First-principles data

Q: What does BEEF-vdW on rev-vdW-DF2 geometries give for an ordered monolayer of the phosphonic acid C2H7O3P (R-PO(OH)2 → RPO3H* + H*, R = ethyl, H* on a surface anion) on bare (101) surface of anatase TiO₂ (remark: not checked against measurements; a small difference, which magnifies errors)?
A: The reaction energy ΔE_r per molecule inserted into the monolayer (from 2.58 to 3.45 molecules/nm², negative if downhill) is -1.9 eV.

Q: What does optB88-vdW//rev-vdW-DF2 give for the decomposition of surface-bound SiH₂Cl to surface-bound SiHCl and hydrogen adatom on Ir(111) (remark: not checked against measurements)?
A: The reaction energy with each species adsorbed separately is -0.84 eV.

Task: estimate the B2GP-PLYP-D3(BJ)//ωB97X-D3(BJ) result for the gas-phase dissociative ionization e⁻ + AlH(NEtMe) → Al(NEtMe)⁺ + H + 2 e⁻ (remark: not checked against measurements).
Answer: thermodynamic threshold (T = 0 K) 9.44 eV

Q: What does HSE06 on r2SCAN geometries give for an O atom (bonded to 3 In and 1 Ga; 3.37 Å from the defect) at an O vacancy (charge 0; the missing O was bonded to 3 In and 1 Ga; nearest metals In at 1.5 Å, Ga at 1.8 Å, In at 2.6 Å, In at 2.7 Å and Ga at 3.2 Å) in InGaZnO₄ in a low-density amorphous state at 5.53 g/cm³ (remark: such values missed their lab check; a learned potential made the glass; includes a lasting rearrangement of the glass)?
A: The C_Q(¹⁷O) is -2.35 MHz.